According to PBEsol, ordered In0.2Ga0.8P0.6As0.4 (Cm) has a lowest ω_opt(Γ) (< 0 if imaginary) of 54.33 cm-1.
At the SevenNet-0 (machine-learned potential) level, NaYBi (I4/mmm) shows a lowest ω_opt(Γ) (< 0 if imaginary) of 42.22 cm-1.